| Compound | Symmetry | Case | Functional | Remark | Surface energy σ [J/m²] |
|---|---|---|---|---|---|
| CsKNaP | P-3m1 | (10-10) surface, 9.0 Å film | r2SCAN | - | 0.3 |
| KAg2PSe4 | I-42m | (100) surface, 3.4 Å film | PBEsol | - | 0.2 |
| SrAu2Ag2 | I4/mmm | (100) face, 8.3 Å film | SevenNet-l3i5 (machine-learned potential) | - | 0.7 |
| CoTi2S4 | C2/m | (100) surface, 5.5 Å film | HSE06 | doubtful: it includes the strain energy of another functional's geometry | 2.2 |
| WV2O6 | P42/mnm | (001) surface, 8.6 Å film | PET-OMat-S (machine-learned potential) | - | 1.3 |
| Co2Ni | I4/mmm | (100) face, 4.9 Å film | PBEsol | - | 2.8 |
| FeCo5 | Cmmm | (010) face, 10.5 Å film | MEAM (force field) | - | 2.4 |
| Li4CuNBr2 | Immm | (100) face, 5.5 Å film | HSE06 | doubtful: it includes the strain energy of another functional's geometry | 0.8 |
| Ba2La4Sb3O2 | I4/mmm | (101) face, 9.7 Å film | HSE06 | doubtful: it includes the strain energy of another functional's geometry | 0.7 |
| Cu2GaAsSe4 | I-42m | (100) face, 11.4 Å film | PET-OMat-S (machine-learned potential) | - | 0.5 |
| Ca2Cu2PAs | P-6m2 | (11-20) face, 8.1 Å film | HSE06 | doubtful: it includes the strain energy of another functional's geometry | 1.0 |
| TiNb2Mn3 | P4/mmm | (110) face, 4.2 Å film | mBEEF | doubtful: it includes the strain energy of another functional's geometry | 2.3 |
| AlSnS2 | R-3m | (11-20) surface, 6.9 Å film | PBEsol | - | 0.4 |
| Cu2Ge | P4/nmm | (001) surface, 11.9 Å film | HSE06 | doubtful: it includes the strain energy of another functional's geometry | 0.8 |
| Ca2PdH4 | I4/mmm | (100) face, 3.5 Å film | r2SCAN | - | 0.6 |
| Ta2Mo3 | R-3m | (0001) surface, 13.9 Å film | PBEsol | - | 3.7 |
| Mg3YCu3 | P6_3/m | (0001) face, 8.7 Å film | SOGGA | doubtful: it includes the strain energy of another functional's geometry | 1.1 |
| Ca2LaIr | Pnma | (010) face, 14.4 Å film | PBEsol | - | 0.6 |
| Cu2HgGeSSe3 | Cm | (010) face, 16.1 Å film | r2SCAN | - | 0.5 |
| Pt7Ag2 | P-31m | (0001) face, 13.8 Å film | WC | doubtful: it includes the strain energy of another functional's geometry | 1.6 |
| Zr4Cu3 | I4/mmm | (101) face, 12.7 Å film | PBEsol | - | 2.2 |
| CaLa2Pd2 | P4/mbm | (101) face, 12.7 Å film | HSE06 | doubtful: it includes the strain energy of another functional's geometry | 0.9 |
| YNi6Ge6 | P6/mmm | (10-11) face, 7.7 Å film | HSE06 | doubtful: it includes the strain energy of another functional's geometry | 1.3 |
| BaNiGa3 | I4mm | (100) face, 6.6 Å film | GAM | doubtful: it includes the strain energy of another functional's geometry | 0.6 |
| ScNiAl | P-62m | (10-10) face, 11.8 Å film | PBEsol | - | 2.0 |
| Mg2STe | R3m | (11-20) face, 12.8 Å film | PET-MAD-S 1.6+D3(BJ) (machine-learned potential) | - | 0.5 |
| Rb2NiSb2 | Cmcm | (100) surface, 14.7 Å film | HISS+SOC | doubtful: it includes the strain energy of another functional's geometry | 0.2 |
| CuGe2As3 | Imm2 | (010) surface, 11.8 Å film | PBEsol | - | 0.7 |
| FePdSb4 | P21/c | (010) surface, 12.7 Å film | TM | doubtful: it includes the strain energy of another functional's geometry | 0.6 |
| PtAgCu2 | P4/mmm | (110) face, 5.9 Å film | PBEsol | - | 1.8 |
| Sc2ZnGa | Fm-3m | (110) surface, 7.0 Å film | PET-OMAD-S (machine-learned potential) | - | 1.4 |
| Ni2B | Fm-3m | (110) face, 8.5 Å film | vdW-DF2 | doubtful: it includes the strain energy of another functional's geometry | 1.6 |